Formula	Space group	Case	Theory	Remark	ΔE_f [eV]
ZrTi₂VS₈	P-1, triclinic	neutral native Ti interstitial (Tiᵢ), 36-atom cell, from the pure elements	r2SCAN+D3(BJ)-ATM	doubtful: it includes the strain energy of another functional's geometry	-5.64
Ba₄Zn₃	R-3m, rhombohedral	neutral Zn-site vacancy (V(Zn)) (8-fold site), 28-atom cell, Zn-rich	DFT-PBEsol	-	0.57